DFT results

When a Ga atom (bonded to 4 O at 1.81 to 1.91 Å) (the 2nd highest in coupling of 3 such) in InGaZnO4 in a low-density amorphous state at 4.75 g/cm³ (quenched sample no. 6, free of defects) is calculated with HSE06 on r2SCAN geometries (remark: such values missed their lab check; a learned potential made the glass; the sign means little, as η is near 1), the NQCC C_Q for Ga-71 is -15.2 MHz.